When a neutral Si monovacancy (VSi) (site 2 of 3) in La2Rh3GaSi4 (space group P-4m2) (supercell size: 30 atoms, reference: pure elements) is calculated with r2SCAN, the formation enthalpy is 2.0 eV.

When the (110) surface of LiTaIrAl (space group F-43m) (10.8 Å film) is calculated with HSE06 (remark: doubtful: it includes the strain energy of another functional's geometry), the specific surface energy is 2.6 J/m².

When a (100)-oriented surface of CaAl2Te4 (space group P4/nbm) (thickness t = 4.0 Å) is calculated with r2SCAN, the specific surface energy is 0.2 J/m².

We ran HSE06 on a Zr substitutional on W (ZrW) in TiWP2 (space group P-3m1) (1 out of 9) and found that its density of states within about 0.4 eV of the Fermi energy is 0.360 states/eV per atom.

When a (010)-oriented surface of Sc2Mn2Ga2C (space group C2/m) (thickness t = 4.9 Å) is calculated with HSE06, the magnetic moment per atom is 1.2 μ_B/atom.

We ran HSE06 on the (10-10) surface of PdRhSe3 (space group R-3) (3.7 Å film) and found that its CBM depth below vacuum is 4.8 eV.

When a P substitutional on O (PO) (site 4 of 4) in RbSO4F (space group P-1) (1 out of 16) is calculated with HSE06, the computed largest gap near E_F is 3.040 eV, the computed HOMO-LUMO gap is 3.040 eV, the total magnetization of the cell is 1 Bohr magnetons and the largest local spin magnetic moment μ_spin is 0.205 Bohr magnetons.

We ran r2SCAN on Sc3Au2Ga4 (space group C2/m) and found that its heat of formation is -0.8 eV/atom.

We ran HSE06 on Pd9Sn2Pb (space group P-3m1) and found that its computed band gap is 0.0 eV.

When CuCoSnSe4 (space group Imma) is calculated with LDA (remark: doubtful: it includes the strain energy of another functional's geometry), the heat of formation is -0.3 eV/atom.

We ran MACE-MPA-0 (machine-learned potential) on Ca4FeO5 (space group I4/m) (remark: without LO-TO splitting) and found that its highest optical phonon frequency at Γ is 405 cm^-1.

We ran HSE06 on the (010) surface of Mn2Co3Al (space group Cmmm) (17.8 Å film) and found that its computed band gap is 0.0 eV.

When a thin film exposing the (100) face of La2SnSe5 (film thickness ~12 Å, plane indexed on the ordered lattice, Te replacing the outermost Se atoms) is calculated with TM, the density of states within about 0.2 eV of the Fermi energy is 0.111 states/eV per atom.

We ran PBEsol on Sc3MnAl3Si2 (space group P-62m) (remark: not the ground state) and found that its density of states within about 0.2 eV of the Fermi energy is 0.618 states/eV per atom, its spin polarisation near the Fermi level is -60.26 %, its G_H is 76.23 GPa, its polycrystalline Young's modulus (Hill) is 185.6 GPa, its elastic tensor component C11 is 194.2 GPa and its elastic tensor component C12 is 53.09 GPa.

We ran r2SCAN on an Al substitutional on Ga (AlGa) in Sc4Rh2Ga (space group R-3m) (1 out of 4) and found that its density of states within about 0.4 eV of the Fermi energy is 0.563 states/eV per atom.

When a (101)-oriented surface of AgCu9 (space group P4/mmm) (thickness t = 5.1 Å) is calculated with HSEsol (remark: doubtful: it includes the strain energy of another functional's geometry), the specific surface energy is 1.6 J/m².

We ran r2SCAN on Sr2CuO2ClI (space group I4mm) and found that its length of lattice vector a is 3.984 Å and its c-axis length is 18.34 Å.

We ran LDA on a neutral Sc monovacancy (VSc) (site 4 of 4) in YSc4InN6 (space group Pm) (supercell size: 24 atoms, reference: pure elements) (remark: doubtful: it includes the strain energy of another functional's geometry) and found that its formation enthalpy is 10.2 eV.

We ran HSE06 on a neutral Te vacancy (site 1 of 2) in Pb3SSeTe (space group P3m1) (36-atom cell) and found that its computed largest gap near E_F is 0.673 eV and its computed HOMO-LUMO gap is 0.673 eV.

When the (001) surface of Fe2Pd8Al (space group C2/m) (17.4 Å film) is calculated with r2SCAN, the specific surface energy is 1.8 J/m².

In the lab, ZnS (P63mc) shows a = 3.81, c = 6.26 Å (wurtzite). We ran r2SCAN on wurtzite zinc(II) sulfide and found that its length of lattice vector a is 3.807 Å and its c-axis length is 6.247 Å.

We ran r²SCAN0 on SbP5 (space group Cm) (remark: doubtful) and found that its computed largest gap near E_F is 0.548 eV and its computed HOMO-LUMO gap is 0.548 eV.

When a Ti substitutional on Ta (TiTa) in Ta2CoAl3 (space group R-3m) (1 out of 8) is calculated with r2SCAN, the density of states within about 0.4 eV of the Fermi energy is 0.737 states/eV per atom.

When a Cu substitutional on Ni (CuNi) (next to 4 C) in CsNiC2N2Cl (space group I4/mmm) (1 out of 4) is calculated with r2SCAN (remark: doubtful), the total magnetization of the cell is 2.999 Bohr magnetons.

We ran r²SCAN+rVV10+SOC on Zr2Ni2GeSb (space group Fdd2) and found that its density of states within about 0.4 eV of the Fermi energy is 0.389 states/eV per atom.

We ran r²SCAN+SOC on a (100)-oriented surface of Ag5Cu3 (space group I4mm) (thickness t = 7.9 Å) (remark: doubtful: it includes the strain energy of another functional's geometry) and found that its specific surface energy is 1.2 J/m².

We ran r2SCAN on a Co substitutional on Fe (CoFe) in BaFeO3 (space group Pm-3m) (x_Co = 12.5%) and found that its density of states within about 0.4 eV of the Fermi energy is 0.221 states/eV per atom, its total magnetization of the cell is 29.71 Bohr magnetons and its largest local spin magnetic moment μ_spin is 3.336 Bohr magnetons.

We ran N12 on a (001)-oriented surface of Ti3CN2 (space group Cmcm) (thickness t = 8.5 Å) and found that its work function is 3.0 eV.

We ran HSE12s on a (111) film of K2VBr6 (about 12 Å thick (on the ordered crystal's own axes)) and found that its largest local spin magnetic moment μ_spin is 1.102 Bohr magnetons.

We ran HSE06 on the (11-20) surface of kotulskite (PdTe) (space group P63/mmc) (6.2 Å film) (remark: doubtful) and found that its density of states within about 0.2 eV of the Fermi energy is 0.315 states/eV per atom.

When Pt3Ni2Au (space group P4/mmm) is calculated with PBEsol, the density of states within about 0.2 eV of the Fermi energy is 1.296 states/eV per atom, the spin polarisation near the Fermi level is -35.07 %, the G_H is 73.05 GPa, the polycrystalline Young's modulus (Hill) is 198.9 GPa, the elastic tensor component C11 is 379.8 GPa and the elastic tensor component C12 is 160.3 GPa.

When neutral Co on the Ir site (CoIr) in W6IrCo (space group Pm-3) (supercell size: 32 atoms) is calculated with PBEsol, the density of states within about 0.4 eV of the Fermi energy is 1.076 states/eV per atom, the spin polarisation near the Fermi level is -7.55 %, the total magnetization of the cell is 4.332 Bohr magnetons and the largest local spin magnetic moment μ_spin is 1.015 Bohr magnetons.